compound	system	functional	remark	result
Mo(CO)₃(ads) → Mo(CO)₂(ads) + CO(ads) on Mo(321)	-	harmonic transition-state theory on r2SCAN+rVV10//rev-vdW-DF2	the same calculation in rev-vdW-DF2 missed its lab check on barriers	log10(kf/s⁻¹) at 200 °C 8.3; log10(kf/s⁻¹) at 300 °C 9.2; log10(kf/s⁻¹) at 400 °C 9.8; log10 of the reverse rate constant in s⁻¹ at 300 °C, per site at unit coverages 7.3
hydrogen transfer from adsorbed SiHN(C(CH₃)(NCH₃))(CH₃) to the Si-terminated (011) face of IrSi (axis order b < a < c) to form SiN(C(CH₃)(NCH₃))(CH₃)* + H*	-	harmonic transition-state theory on rev-vdW-DF2	this method missed its lab check on barriers	log10(kf/s⁻¹) at 200 °C 7.1; log10(kf/s⁻¹) at 300 °C 8.1; log10(kf/s⁻¹) at 400 °C 8.9; log10 of the reverse rate constant in s⁻¹ at 300 °C, per site at unit coverages 7.2
the reaction MoI4* + H* → MoI3* + HI* on Si-terminated Mo5Si3(110)	-	harmonic transition-state theory on r2SCAN+rVV10//rev-vdW-DF2	the same calculation in rev-vdW-DF2 missed its lab check on barriers; only an estimate, as no saddle converged	log10 of the forward rate constant in s⁻¹ at 200 °C, per site at unit coverages -1.6; log10 of the forward rate constant in s⁻¹ at 300 °C, per site at unit coverages 0.9; log10 of the forward rate constant in s⁻¹ at 400 °C, per site at unit coverages 2.6; log10 of the reverse rate constant in s⁻¹ at 300 °C, per site at unit coverages -2.8
reaction Ru(EtCp)(dmpd)* → Ru(cyclo[C(CHCH3)CHCHCHCH])(dmpd)* + H* on Ru(0001) precovered with 7.5 NH per nm²	1.59 nm² cell, dmpd: 2,4-dimethylpentadienyl	harmonic transition-state theory on RPBE//rev-vdW-DF2	may be too fast, as any rise to the separated fragments isn't counted; the reactant is unbound in this method, so this means little	log10(kf/s⁻¹) at 200 °C -3.1; log10(kf/s⁻¹) at 300 °C -0.5; log10(kf/s⁻¹) at 400 °C 1.4